Computed values

When niningerite (magnesium monosulfide) is calculated with PBE+D3, the theoretical max. energy gap near E<sub>F</sub> is 2.770 eV and the theoretical ε(lowest unoccupied) − ε(highest occupied) is 2.770 eV. We ran PBE on the (110) surface of CoCuAl [F-43m] (5.9 Å film) (remark: doubtful) and found that its D(E) averaged from about 0.2 eV below to about 0.2 eV above E<sub>F</sub> is 0.833 states/eV per atom, its spin polarisation of the electronic states near the Fermi level is -33.86 % and its maximum spin magnetic moment on a single atom is 1.451 Bohr magnetons.